compound & space group & case & method & remark & result \\
\hline
Sr$_2$CrNbO$_6$ & C2/m & +3% uniaxial strain along [010] & r²SCAN & not the ground state & largest spin moment on one atom 2.483 μB; energy relative to the unstrained cell 8.753 meV/atom; uniaxial stress, positive in tension 7.605 GPa \\
Cs2SrMnI2Br4 & I4/mmm & - & LDA (VWN) & - & largest spin moment on one atom 4.428 μB \\
EuAgTeF & P4/nmm & on the lattice of EuAgSeF & PBEsol+SOC & - & largest spin moment on one atom 6.578 μB; largest orbital moment on one atom, in size 0.100 μB \\
VGeO4 & I-4 & -3% uniaxial strain along [001] & HSE06 & - & largest spin moment on one atom 0.798 μB \\